compound; symmetry; case; theory; remark; result
NaLuPd₆O₈; #200; V_O (q = 0) defect, 32-atom cell, from the pure elements; MACE-MPA-0 (machine-learned potential); -; E_f 3.0 eV
CaYO2Cl; C2/m; -; PBEsol; -; "isotropic shear modulus μ (Hill approximation) 16.46 GPa; E_Hill 45.39 GPa; νH 0.379; polycrystalline longitudinal sound velocity 4.893 km s⁻¹; polycrystalline transverse sound velocity 2.160 km s⁻¹"
ZrPd₂; #139; -; PBEsol; -; average DOS within approximately ±0.4 eV of the Fermi level 0.560 states/eV per atom
Sb₂STe₂; #166; Cd_Sb defect, 1 in 14; mTASK; -; "calculated width of the largest electronic gap close to EF 0.875 eV; calculated ε(lowest unoccupied) − ε(highest occupied) 0.000 eV"
Bi2Sb2Te3; R-3m; (11-20) surface, 6.6 Å film; PBEsol; -; WF 4.4 eV
CaAlSi; I41md; (100) surface, 8.4 Å film; r2SCAN; -; WF 3.7 eV
rhombohedral potassium hexafluorobromate; No. 166; rubidium dopant on a potassium site, 1 out of 8; r²SCAN+D3(BJ); -; substitution energy -0.1 eV
ScZr₁₂Al₃; #123; -; HSE03; -; average DOS within approximately ±0.4 eV of the Fermi level 0.870 states/eV per atom
ZrCuSn; P-6m2; Pb substituting for Sn, 1 in 12; r2SCAN; -; "lattice constant a 4.426 Å; c-axis length 6.680 Å; average nearest-neighbor distance at the 3-coordinate dopant site 2.636 Å; relative change in volume per atom 0.463 %"
PtSeTe; P-3m1; neutral Se-on-Pt antisite (next to 3 Se and 3 Te), 36-atom cell, from the pure elements; PET-OMat-S (machine-learned potential); doubtful: it includes the strain energy of another functional's geometry; E_f 1.9 eV
Si2Te3S; P1; -; B3PW91; -; calculated band gap Eg 1.9 eV
Zr₅P₂S₄; #166; C_P defect, 1 in 6; r²SCAN+D3(BJ); -; average DOS within approximately ±0.4 eV of the Fermi level 0.351 states/eV per atom
La2Y4Sn3O2; I4/mmm; -; HSE06; doubtful: it includes the strain energy of another functional's geometry; formation energy per atom -1.7 eV atom⁻¹
VSnS₄; #14; (0 0 1) slab, 9.3 Å film; PBEsol+SOC; -; net spin moment 0.1 μB per atom
K₄Hf₅O₁₂; #164; V_K (q = 0) defect (site 2 of 2), 42-atom cell; r²SCAN+D3(BJ); doubtful: the moment doesn't fit the electron count, so bands are partly filled on this k-mesh; "total spin magnetic moment of the cell 0.875 μB; largest atomic spin magnetic moment 0.237 μB"
ordered Cs₀.₅K₀.₅InI₂; #10; -; DD-RSH-CAM; -; "calculated width of the largest electronic gap close to EF 3.842 eV; calculated ε(lowest unoccupied) − ε(highest occupied) 3.842 eV"